Simulation summary

## Mn₂Co₃GaS₈ in R-3m, rhombohedral
DFT (PBEsol) results
remark: not the ground state
N(E) within ~0.4 eV of EF: 0.483 states/eV per atom
spin polarization near the Fermi level: -5.27 %
Hill-averaged shear modulus GH: 39.70 GPa
VRH Young's modulus: 102.7 GPa
C11: 137.6 GPa
C12: 55.74 GPa

## CsTlCu₂F₄ in I222, orthorhombic
r2SCAN meta-GGA results
hole effective mass mh* harmonically averaged over directions: 2.074 m₀

## RhCo₃Ag₃Pt in P-4m2, tetragonal
DFT (PBEsol) results
N(E) within ~0.2 eV of EF: 1.155 states/eV per atom
spin polarization near the Fermi level: -66.30 %
maximum site-projected spin moment: 1.927 Bohr magnetons

## Fe₄PtNi₅ in C2/m, monoclinic
SevenNet-0 (machine-learned potential) results
lowest zone-center optical phonon frequency (negative if imaginary): 67.67 cm⁻¹